Task: estimate the r2SCAN+rVV10 result for a 2-atom Ta cluster on Mo(110) (lowest form found, unreacted with the surface) (remark: this method missed its lab check).
Answer: binding energy per atom against isolated adatoms (positive if bound) 0.29 eV, energy to detach one atom as an isolated adatom 0.58 eV, energy per atom relative to the bulk metal 0.94 eV and binding energy per atom against free atoms (positive if bound) 7.36 eV

Task: estimate the a collision-limit estimate on ωB97M(2)//PBE0-D3(BJ) result for the gas-phase reaction Mo(OiPr)5 → Mo(OiPr)4 + OiPr (remark: not checked against measurements; a ground state's spin is unsure).
Answer: log10 of an upper bound on the high-pressure rate constant in s⁻¹ (200 °C) -15.7, log10 of an upper bound on the high-pressure rate constant in s⁻¹ (300 °C) -9.4 and log10 of an upper bound on the high-pressure rate constant in s⁻¹ (400 °C) -4.9

Q: What does PBEsol give for the band of the wag of CH2 bonded to C and Si (mixed with the rock of CH3 bonded to C; one mode per cell) at the reacting site after the step O-H* + Si(nPr)(OMe)3 → O-Si(nPr)(OMe)2* + MeOH on a-SiO2 surface at a coverage of 4.1 OH/nm² (simulation cell of 1.5 nm²) (remark: not checked against measurements; one small patch, and a learned potential made the glass; the product may have lower forms; rough, from few k-points)?
A: The infrared intensity (per cell, summed over both in-plane directions) is 26 km/mol.

Q: What does r2SCAN give for interstitially incorporated Na in amorphous W2N (largest interstitial voids as initial sites, relaxed, arithmetic mean over sites) (remark: a learned potential made the glass)?
A: The Bader charge of Na (at rest) is 0.81 e, the Bader volume of Na (at rest) is 6.5 Å³, the magnetic moment of Na (at rest) is 0.0 μB and the distance from Na to its nearest atom (at rest) is 2.19 Å.

Q: What does r2SCAN+rVV10//rev-vdW-DF2 give for the breakup of surface-bound TiNCl3 into surface-bound TiCl3 and N fragments on (100)-oriented, N/Ti-terminated TiN (remark: this method puts whole depositions too far uphill)?
A: The reaction energy (each species adsorbed separately) is 2.66 eV.

Task: estimate the r2SCAN+rVV10 result for a surface In atom (bonded to 5 O, and to O of the adsorbate; 1.3 Å below the adsorbate-free surface's top heavy atom; one of 2 alike) beside the adsorbed product of the step MoO2Cl2 → MoO2Cl* + Cl* on bixbyite In2O3 exposing an adsorbate-free (111) plane (at a coverage of 0.56/nm²) (remark: the product may have lower forms).
Answer: shortest bond length In-O 2.12 Å, longest bond length In-O 2.20 Å and bond length In-O (to the adsorbate) 2.26 Å

Task: estimate the rev-vdW-DF2 result for the reaction Mo(Cp)* + H* → Mo* + CpH* on Si-terminated hexagonal MoSi2(10-11) (remark: this method puts whole depositions too far uphill).
Answer: reaction energy (each species adsorbed separately) 1.93 eV

Q: What does r2SCAN give for interstitial H in amorphous In-Ga-Zn oxide (In:Ga:Zn = 4:2:3) (charge -1, with H bonded to Ga at 1.81 Å, In at 1.84 Å, and 2.31 Å from the nearest O) (remark: a learned potential made the glass; this method's wavenumbers just missed their lab check)?
A: The highest harmonic wavenumber of H is 1568 cm-1 and the Bader charge of H is -0.46 e.